Simulation summary

Calculations on electrons in Ca2GeO4 (space group Fddd) with HSE06 with spin–orbit coupling yield a S at carrier concentration 1e+18 cm⁻³ and T = 600 K of -474 μV K⁻¹, a S at carrier concentration 1e+19 cm⁻³ and T = 600 K of -279 μV K⁻¹ and a S at carrier concentration 1e+20 cm⁻³ and T = 600 K of -111 μV K⁻¹.
With HSE06 with spin–orbit coupling, we obtain for electrons in BaSi2P2 (space group P42mc) a S at carrier concentration 1e+18 cm⁻³ and T = 600 K of -651 μV K⁻¹, a S at carrier concentration 1e+19 cm⁻³ and T = 600 K of -453 μV K⁻¹, a S at carrier concentration 1e+20 cm⁻³ and T = 600 K of -260 μV K⁻¹ and a S at carrier concentration 1e+21 cm⁻³ and T = 600 K of -86 μV K⁻¹.